Calculated properties

At the PBE0-D3(BJ)/SMD//B3LYP-D4 with no outer waters level, the aqueous conversion of [CrCl2(H2O)3] (square pyramidal, quintet) to [CrCl2(H2O)2] (square planar, quintet) (balanced by liquid water) (remark: not checked against measurements) shows a standard Gibbs energy change at 25 °C of -0.3 kJ/mol.
At the r2SCAN + T-matrix and Boltzmann transport level, a zinc-on-zirconium substitution in baddeleyite (ZrO2) (net charge -2 per defect, number density 1 x 10^20/cm^3, scattering by free charge carriers excluded) (remark: this method missed its lab check on dopants that give free carriers; the defect's scattering is probably a little low; the host's anharmonic force constants fit less well than usual) shows a mean phonon-defect scattering rate from the force-constant change alone (1.5 THz) of 6.9 ns⁻¹, a mean phonon-defect scattering rate from the force-constant change alone (2 THz) of 42 ns⁻¹, a mean phonon-defect scattering rate from the force-constant change alone (3 THz) of 140 ns⁻¹, a mean phonon-defect scattering rate from the force-constant change alone (4 THz) of 120 ns⁻¹, a mean phonon-defect scattering rate from the force-constant change alone (6 THz) of 120 ns⁻¹ and a mean phonon-defect scattering rate from the force-constant change alone (8 THz) of 130 ns⁻¹.
According to RPBE-D3(0) on r2SCAN+rVV10 geometries, one Ne atom on free-standing monolayer 1H-WSe2 with two Se vacancies, one in each face and as close as they can be (remark: r2SCAN+rVV10 missed its lab check on the few such cases measured) has an adsorption energy (in its physisorption well, negative if bound) of -0.069 eV.
According to rev-vdW-DF2//r2SCAN+rVV10, the reaction SiMe3(NMe2) → SiMe3* + NMe2* (dissociative adsorption) on bare Cu(100) (1.01 nm² cell) (remark: not checked against measurements) has an adsorption energy before reaction (negative if bound) of -0.76 eV and a reaction energy (from the separated reactants to the product) of -0.35 eV.